Simulation summary

Calculations on polar Pca2₁ orthorhombic HfO₂ (epitaxial constraint: polar phase (111), biaxial strain -3%, orientation chosen by lowest energy for this phase) with PBEsol (remark: not checked against measurements) yield an energy relative to the polar orthorhombic Pca2_1 film of -0.8 meV per formula unit. Calculations on a Zn atom (neighbours O at 1.99, 1.99 and 2.00 Å; H at 1.78 Å; nearest metal In at 3.10 Å; 1.78 Å from the defect) at an O vacancy holding one H (charge +1; as H on metal; the missing O was bonded to 1 In and 3 Zn; nearest metals In at 2.0 Å, Zn at 2.1 Å, Zn at 2.2 Å, Zn at 2.7 Å and Zn at 3.2 Å) in a-InGaZnO (In:Ga:Zn = 3:1:1) with r²SCAN (remark: such values missed their lab check; a learned potential made the glass) yield a nuclear quadrupole coupling constant C_Q of ⁶⁷Zn of 21.5 MHz and a quadrupolar asymmetry parameter ηQ of 0.57. With optB88-vdW//rev-vdW-DF2, we obtain for H₂ on H/Mo(321) at an H precoverage of 13.5 atoms/nm² (slab cell with a surface area of 1.11 nm²) (remark: the same calculation in rev-vdW-DF2 missed its lab check on clean surfaces) an adsorption energy (negative values indicate binding) of -0.12 eV. Calculations on Si-site Pb substitution at the I3 (T2) fault lying in the (0001) plane of Si [#194] (q = 0) with r2SCAN (VASP) (remark: not checked against measurements) yield a ΔE_seg (site adjacent to the fault plane, nearest position, negative = segregation favored) of 0.006 eV and a Δγ per 1% of sites (dilute random solution estimate) of 1.4 mJ/m². Calculations on the gas-phase dissociation InMe(NH2)2 → In(NH2)2 + CH3 with B2GP-PLYP-D3(BJ)//ωB97X-D3(BJ) (remark: not checked against measurements) yield a dissociation energy at 0 K of 2.67 eV. Calculations on gaseous WCl4(OH)⁻ (triplet, anion of: tetrachloro(hydroxo)tungsten) with ωB97X-D3(BJ) yield a zero-point energy correction of 0.518 eV, a smallest harmonic wavenumber of 78 cm^-1 and a highest harmonic frequency ω_max of 3764 cm^-1. With r²SCAN, we obtain for an O atom (bonded to 3 In and 1 Zn; 3.19 Å from the defect) at an O vacancy (charge +2; the missing O was bonded to 3 In and 1 Zn; nearest metals Zn at 2.1 Å, In at 2.4 Å, In at 2.6 Å, In at 2.7 Å and Zn at 2.8 Å) in non-crystalline In-Zn oxide of metal composition In:Zn = 1:1 (remark: not checked against measurements; a learned potential made the glass; without the cell's charged background, about 0.2 eV higher per unit of positive charge; with the core hole its sign may differ) an initial-state contribution to the O 1s binding energy shift from the average over O atoms in the defect-free film of 0.17 eV and an O 1s binding energy shift in the initial-state approximation, relative to the same atom without the defect of 0.05 eV. Calculations on a freestanding (100)-oriented tetragonal Hf₀.₅Zr₀.₅O₂ (P42/nmc) thin film with a thickness of 8 cation layers (bare slab with cations ordered in alternating Hf and Zr planes, Miller indices for a 3.6 × 3.6 × 5.2 Å cell) with r2SCAN on r2SCAN+rVV10 geometries (remark: not checked against measurements; the film left that phase as it relaxed, and what it became depends on the search) yield a slab energy in excess of the bulk crystal divided by the total area of both surfaces of 1.322 J/m², an energy with respect to the bulk monoclinic (P21/c) phase of 496.2 meV per cation and a magnitude of the vacuum-level offset between the two faces of 0.00 eV. Calculations on 4H-SiC:Sb (P63mc, 1.56% of C sites, [Sb] = 7.6×10²⁰ cm⁻³) (periodically repeated neutral dopants, h site coordinated by 4 Si, r2SCAN lattice constants of the pristine host, site symmetry 3m, no SOC) with LAK on r2SCAN geometries (remark: not checked against measurements; another form is close in energy, and other methods may prefer it) yield a folding-corrected band slope dE/dk at the Fermi surface relative to the undoped band's of 0.96, a spectral weight of the unfolded band at the Fermi surface of 93 %, a relative Sb weight in the band's Fermi-surface states of 3.3 % and a Fermi-surface band character from the original atom on the dopant site, before substitution of 0.3 %. With r2SCAN-D4//ωB97X-D3(BJ), we obtain for the gas-phase abstraction Si(CH3)3(N(CH3)2) + OH → Si(CH2)(CH3)2(N(CH3)2) + H2O (remark: the same calculation in ωB97M-V missed its lab check on activation energies) a 298 K activation enthalpy for the doublet channel measured from the separated-reactant asymptote of -33.7 kJ mol⁻¹. Calculations on P42/nmc tetragonal HfO₂, Sr on 3.12% of cation sites, compensating O vacancies on 1.56% of O sites (on a (111) polar-phase template at -3% epitaxial strain, in its own energetically favored orientation, one Hf₃₁SrO₆₃ quasirandom configuration) with r2SCAN+rVV10 (remark: not checked against measurements; the tetragonal cell is distorted, and is tetragonal only on average) yield a pseudocubic short-axis length of 5.086 Å, a bpc (apc ≤ bpc ≤ cpc) of 5.094 Å and a max(apc, bpc, cpc) of 5.212 Å. With PBEsol, we obtain for the band of the bend of GeH bonded to three Ge (6 modes per cell) at the reacting site after the step Si2H6(g) → Si2H5* + H* (at two bonded surface atoms (bare Ge and bare Ge)) on otherwise H-passivated (110) surface of Ge (1.4 nm² per periodic cell) (remark: the product may have lower forms) an intensity-weighted band center in the harmonic approximation of 542 cm^-1. With HSE06 (relaxed in HSE06), we obtain for missing oxygen atom in amorphous In-Ga-Zn oxide with In, Ga and Zn in the atomic ratio 1:3:6 (realization no. 6 of the 154-atom cell) (remark: a learned potential made the glass; not checked against measurements; the RPA puts such levels lower in energy) an E_CBM − ε(+2/0), each charge state in its own ground-state site of 0.06 eV. Calculations on MoCl5 adsorbed on a full inhibitor layer of benzotriazole (bound by benzotriazole + OH* → C6H4N3* + H2O; 3.6 per nm²), less one molecule per cell, on a-Al₂O₃ with a surface OH coverage of 7.2 per nm² (supercell area 1.11 nm², p_gas = 10 Pa) with transition-state theory on optB88-vdW//r2SCAN+rVV10 (remark: not checked against measurements; one patch of a glass that a learned potential made; the slab has a lower form; with estimated vibrations) yield a log10(θ) at adsorption-desorption equilibrium for the intact molecule, 400 °C, reactions ignored of -2.9. Calculations on polar orthorhombic ZrO₂ (space group 29) with a cation-site Ti fraction of 6.25% (stress-free, one SQS (Zr₃₀Ti₂O₆₄), homogeneous switching, polar layers become spacers and spacers become polar) with HSE06 on r2SCAN+rVV10 geometries (remark: not checked against measurements; the band's highest image may be no saddle; may be too low, as this method's own top may lie elsewhere; another path to the same state is lower) yield a polarization switching barrier of 20.5 meV per formula unit. With r2SCAN-D4//ωB97X-D3(BJ), we obtain for the gas-phase dissociative electron attachment e⁻ + Ta(NtBu)(NMe2) → Ta(NtBu)⁻ + NMe2 (remark: not checked against measurements) a thermochemical onset at 0 K of 3.12 eV. Calculations on Mo(CO)6 adsorbed on Cu₂O(100) surface bearing 5.6 bridging OH groups per nm², representing the native oxide of copper (in-plane cell area 1.43 nm²) with r2SCAN+rVV10 yield a dipole moment change per cell upon adsorption (positive end outward = positive) of 0.02 e Å, a ZPE correction to E_ads of 0.02 eV and a harmonic adsorption entropy at 250 °C and 1 bar of -168 J/(mol K). With B2GP-PLYP-D3(BJ)//ωB97X-D3(BJ), we obtain for the gas-phase dissociative ionization e⁻ + FeCp(OH) → FeCp + OH⁺ + 2 e⁻ (remark: not checked against measurements; a ground state's spin is unsure) a thermochemical onset at 0 K of 17.41 eV. With PBEsol, we obtain for polar orthorhombic (Pca21) Hf0.5Zr0.5O2 with Y on 6.25% of the cation sites, compensating vacancies on 1.56% of the O sites and uncompensated vacancies on 3.12% of the O sites (stress-free, one quasi-random Hf15Zr15Y2O61 cell, single domain, axis 1 the long one and 3 along the polarization as counted from fluorite) (remark: not checked against measurements) a piezoelectric tensor element e33 of -1.62 C m⁻², a piezoelectric tensor element e31 of -1.07 C m⁻², a piezoelectric tensor element e32 of -1.43 C m⁻², a piezoelectric tensor element e15 of -0.18 C m⁻² and a piezoelectric tensor element e24 of 0.65 C m⁻². Calculations on the reaction Al(N(CH3)2)2(Cp)* → Al(N(CH3)2)(Cp)* + N(CH3)2* on Al-terminated Al3Ti(110) with r2SCAN+rVV10//rev-vdW-DF2 (remark: this method puts whole depositions too far uphill) yield a reaction energy for separately adsorbed reactants and products of -0.45 eV. With HSE06, we obtain for a W-on-Ga substitution in beta-Ga₂O₃ (charge +2, spin 1/2, on the Ga site with 6 O at a mean 2.00 Å, about Cs symmetry, nucleus: Ga with 4 O at 1.82 to 1.91 Å, 3.51 Å from the atom with the most spin, mean of 2 alike) a ⁶⁹Ga quadrupole coupling constant of 25.6 MHz, an electric field gradient asymmetry parameter of 0.24, a N↑ − N↓ in the atom's Voronoi cell of 0.001 electrons, a site-projected net spin of s character (PAW sphere) of 0.001 electrons and a p contribution to the site's PAW-sphere spin magnetisation of 0.001 electrons. With r2SCAN-D4//ωB97X-D3(BJ), we obtain for the gas-phase dissociative ionization e⁻ + AuI2 → AuI⁺ + I + 2 e⁻ (remark: not checked against measurements) a thermochemical onset at 0 K of 11.37 eV. Calculations on O_i defect in amorphous In-Ga-Zn oxide, cation ratio In:Ga:Zn = 1:4:1 (charge -2, as an oxide ion, with O bonded to Ga at 1.82 Å, Ga at 1.89 Å, Zn at 1.99 Å) with r²SCAN (remark: a learned potential made the glass) yield a highest local vibrational mode frequency of the defect (harmonic, frozen host) of 670 cm^-1 and a Bader charge on that O atom of -1.31 e. Calculations on Hf/h-BN free-standing monolayer with a pentagon-heptagon grain boundary, tilt angle 21.8°, homoelemental B-B bonds (one Hf atom) with rev-vdW-DF2 on r2SCAN+rVV10 geometries (remark: the same calculation in r2SCAN+rVV10 missed its lab check) yield a binding energy at the global-minimum site with respect to the free atom, positive if bound of 1.76 eV and a relative energy of the deepest site (zero: adatom on pristine sheet) of -0.99 eV. With LDA, we obtain for layered hexagonal (held flat) ZnO with Mg on 75% of the cation sites (stress-free, one quasi-random Mg36Zn12O48 cell) (remark: not checked against measurements) a total energy relative to the wurtzite structure of -55.8 meV per formula unit. Calculations on a free-standing (001) slab, 3.06 nm thick, of NiSi [#62] (44 atomic layers, Si termination top and bottom, bulk-truncated d12(Si–Ni) = 0.59 Å) with r²SCAN (remark: not checked against measurements) yield a formation energy per atom relative to the parent bulk crystal at 0 K of 0.100 eV per atom and a (E − E_bulk)/A at 0 K (A the nominal surface area) of 2.05 J/m². With RPBE//rev-vdW-DF2, we obtain for SiI₂OC(CH₃)(CHC(CH₃)(O))(ads) on IrSi(011) with Si surface termination (axis convention b < a < c) (remark: the same calculation in rev-vdW-DF2 missed its lab check) a ΔEf (references: CH₄(g), H₂O(g), SiH₄(g), HI(g), H₂(g)) of 3.55 eV. With transition-state theory on PBE0-D3(BJ)//ωB97M-V, we obtain for the gas-phase reaction Ga(acac) + H2O → Ga(OH) + Hacac (acac: acetylacetonato) (remark: not checked against measurements; the saddle lies below the separated products; the barrier from the reactants' complex may be much higher) a log10(k′/s⁻¹), with k′ the pseudo-first-order rate constant at 100 Pa co-reactant and 200 °C of 1.7, a log10(k′/s⁻¹), with k′ the pseudo-first-order rate constant at 100 Pa co-reactant and 300 °C of 1.9 and a log10(k′/s⁻¹), with k′ the pseudo-first-order rate constant at 100 Pa co-reactant and 400 °C of 2.0. Calculations on the etch step *AgCl + *Cl → AgCl2(g) (the Ag is an adatom, and takes Cl from the terrace) on Ag(111) with 0.9 Cl per nm² on its terrace (1.15 nm² cell) with RPBE//r2SCAN+rVV10 (remark: not checked against measurements; the open-shell product is less sure; the saddle may be that of another motion) yield an effective barrier including desorption, defined as the largest rise from any state to a later state of 1.88 eV. Calculations on the etch step *WCl3 + *Cl → WCl4(g) (the W is an adatom, and takes Cl from the terrace) on W(110) with 5.3 Cl per nm² on its terrace (1.13 nm² cell) with rev-vdW-DF2//r2SCAN+rVV10 (remark: not checked against measurements; a structure isn't fully relaxed) yield a reaction energy to the adsorbed product in its lowest form found of 0.06 eV. Calculations on the gas-phase reaction YCp2(NHMe) → YCp2 + NHMe with CCSD(T)//PBE0-D3(BJ) (remark: not checked against measurements; the program warned about an electronic state) yield a bond dissociation enthalpy at 298 K of 391.8 kJ mol⁻¹. Calculations on the reaction Si-O + H2O → Si-OH + H-O of one molecule with one Si-O bond in a-CaMgSi₂O₆ (one typical bond, r(Si–O) = 1.68 Å, CN(attacked Si) = 4 O, CN(leaving O) = 2 Si + 1 Ca, θ at O = 89°, 124° relative to the bond) with PBE0-D3(BJ) on r2SCAN+rVV10 geometries (remark: barely checked against measurements; a learned potential made the glass; other bonds change too; probably about 0.2 eV too low, to judge by coupled cluster on molecules; the search is unsure in glasses with a metal; includes a lasting rearrangement of the glass) yield a reaction barrier measured from the free molecule and the empty glass of 1.61 eV.